DFT results

Task: estimate the transition-state theory on r2SCAN+rVV10 result for the reaction O-H* + butanal → O-(butanal·H)* on amorphous TiO2 with 4.1 OH per nm² (1.46 nm² cell, gas at 10 Pa) (remark: this method missed its lab check on sticking probabilities; one patch of a glass that a learned potential made; the product can fall back, so it assumes a further step that takes 1 s).
Answer: log10 of the net rate per site in s⁻¹, ignoring competing reactions (150 °C) -4.5, log10 of the net rate per site in s⁻¹, ignoring competing reactions (250 °C) -6.2, log10 of the net rate per site in s⁻¹, ignoring competing reactions (350 °C) -7.5 and log10 of the net rate per site in s⁻¹, ignoring competing reactions (450 °C) -8.4

Q: What does optB88-vdW//rev-vdW-DF2 give for CH3CHC on N-terminated ε-TaN(10-11) (remark: the same calculation in rev-vdW-DF2 missed its lab check)?
A: The formation energy (against CH4(g) and H2(g)) is 1.74 eV.

Task: estimate the r²SCAN result for an O atom (bonded to 2 Ga and 1 Zn; 3.88 Å from the defect) at an O vacancy holding one H (charge -1; as H on metal; the missing O was bonded to 2 Ga and 2 Zn; nearest metals Ga at 1.4 Å, Ga at 1.7 Å, Ga at 2.1 Å, Ga at 3.0 Å and Ga at 3.6 Å) in gallium zinc oxide (amorphous, 5 Ga per 1 Zn) (remark: such values missed their lab check; a learned potential made the glass; metals trap two of the electrons, and in HSE06 such forms are almost never as stable as charge +1; the sign means little, as η is near 1).
Answer: quadrupole coupling C_Q of ¹⁷O -4.08 MHz and field-gradient asymmetry η 0.97

Task: estimate the CCSD(T)//PBE0-D3(BJ) result for the gas-phase reaction Ti(SiH3)(OMe)3 → Ti(OMe)3 + SiH3 (remark: not checked against measurements).
Answer: bond dissociation enthalpy at 298 K 208.8 kJ/mol

Task: estimate the GGA-PBEsol result for S segregated at the Σ5 (210)[001] symmetric tilt grain boundary in fcc Cu (1 solute atom per 0.86 nm²) (remark: the same calculation in r2SCAN missed its lab check).
Answer: segregation energy from a substitutional site in bulk Cu (negative if bound) (most stable site) -1.08 eV

Task: estimate the ωB97X-D3(BJ) result for the ligand-exchange pathway from IrF6 + SiH2I2 to IrF5I + SiH2FI in the gas phase.
Answer: Ir-F distance (reacting bond in the first reactant) 1.83 Å, Ir-F Mayer bond order (reacting bond in the first reactant) 0.96, Hirshfeld charge on the Ir in the first reactant 0.87 e, Si-I distance (reacting bond in the second reactant) 2.41 Å, Si-I Mayer bond order (reacting bond in the second reactant) 1.18 and Hirshfeld charge on the Si in the second reactant 0.24 e

Task: estimate the r²SCAN result for a Zn atom (bonded to 5 O at 1.94 to 2.15 Å) in amorphous In-Ga-Zn oxide (In:Ga:Zn = 2:3:1) (defect-free, quenched sample 1) (remark: such values missed their lab check; a learned potential made the glass).
Answer: quadrupole coupling C_Q of ⁶⁷Zn -14.9 MHz and field-gradient asymmetry η 0.84

Q: What does r2SCAN-D4//PBE0-D3(BJ) give for the gas-phase reaction Sr(iPr-amd)2 + H2O → Sr(OH)(iPr-amd) + HiPr-amd (iPr-amd: N,N'-diisopropylacetamidinato) (remark: not checked against measurements)?
A: The reaction enthalpy at 298 K is 32.4 kJ/mol.

Task: estimate the rev-vdW-DF2//r2SCAN+rVV10 result for dicobalt hexacarbonyl tert-butylacetylene adsorbed on bare AlN(10-10) (coverage 0.59 per nm², reacted: 2 of its C on 1 N, 4 of its O on 1 Al, 1 of its Co on 1 Al, rearranged, and in the adsorbate 1 C-C and 1 Co-C bonds formed) (remark: not checked against measurements; other products may be lower).
Answer: reactive adsorption energy from the gas (negative if exothermic) -5.67 eV

Task: estimate the ωB97M-V//ωB97X-D3(BJ) result for the gas-phase dissociation AlF3(NCMe)⁺ → AlF3⁺ + MeCN (NCMe: acetonitrile) (remark: not checked against measurements; unsure, as CCSD(T) disagrees).
Answer: dissociation energy at 0 K 3.49 eV

Q: What does HISS give for interstitial H near the interface of GeO2 on Ge(001) (1.7 Å into the amorphous GeO2 from interface 1, bonded to 1 O at charge +1, bonded to 1 H at charge -1, Fermi level at the VBM of Ge, against H2 molecules) (remark: one site in one model; its rebonding leaves an atom further out short of a bond; the defect moves or rebonds away from this site; its depth differs with its charge; not checked against measurements)?
A: The formation energy (charge -1) is 1.17 eV.

Task: estimate the r2SCAN+rVV10 result for the reaction Hf-O + H2O → Hf-OH + H-O of one molecule with one Hf-O bond in non-crystalline HfO2 (at one 1.92 Å bond picked for a low transition state and for a low product, with the attacked Hf bonded to 7 O, and the leaving O to 2 Hf at an angle of 113° to the bond, with the molecule beside it, before it reacts) (remark: a learned potential made the glass; other bonds change too).
Answer: distance from the attacked Hf to the leaving O 1.94 Å, distance from the attacked Hf to the molecule's O 2.55 Å, distance from the molecule's O to the transferred H 0.97 Å and distance from the leaving O to the transferred H 2.34 Å

Q: What does r2SCAN+rVV10 give for the reaction O-H* + Hf(MeCp)2Me2 → O-Hf(MeCp)2Me* + CH4 (Hf(MeCp)2Me2 = dimethylbis(methylcyclopentadienyl)hafnium) on hydroxylated m-ZrO2(-111) with 4.5 bridging OH/nm² (slab cell with a surface area of 1.33 nm²)?
A: The length of the new Hf-O bond in the product is 1.93 Å.

Q: What does r2SCAN + T-matrix and Boltzmann transport give for a zirconium substitutional on silicon (Zr_{Si}) in zinc-blende GeSi (ordered configuration, 1×10²⁰ cm⁻³ neutral defects, Zr displaced from the lattice site on relaxation) (remark: this method missed its lab check; the real, disordered material conducts heat much less well)?
A: The mean phonon-defect scattering rate from the mass change alone (0.5 THz) is 0.0075 ns⁻¹, the mean phonon-defect scattering rate from the mass change alone (1 THz) is 0.14 ns⁻¹, the mean phonon-defect scattering rate from the mass change alone (1.5 THz) is 0.97 ns⁻¹, the mean phonon-defect scattering rate from the mass change alone (2 THz) is 5.9 ns⁻¹, the mean phonon-defect scattering rate from the mass change alone (3 THz) is 37 ns⁻¹ and the mean phonon-defect scattering rate from the mass change alone (4 THz) is 17 ns⁻¹.

Q: What does CCSD(T)//ωB97X-D3(BJ) give for the GeH2⁺ (weakly bound cluster of fragments) + NH2 + 2e⁻ product channel of electron collisions with GeH2(NH2) in the gas phase (remark: not checked against measurements)?
A: The thermochemical threshold energy at 0 K is 11.41 eV.

Task: estimate the r2SCAN+rVV10 result for epitaxial Au strained to the in-plane lattice of Ti(0001) (remark: this method missed its lab check on wetting; the slab's magnetism may be an artefact).
Answer: energy per atom to add monolayer 1 from the unstrained bulk metal (negative if it wets) -0.81 eV, energy per atom to add monolayer 2 from the unstrained bulk metal -0.07 eV, energy per atom to add monolayer 3 from the unstrained bulk metal 0.10 eV, change in surface energy from the first monolayer, against the bulk metal -1.74 J/m², binding energy per atom of the first monolayer against free atoms (positive if bound) 4.62 eV and energy per atom to bury the first monolayer under the substrate's top layer 0.60 eV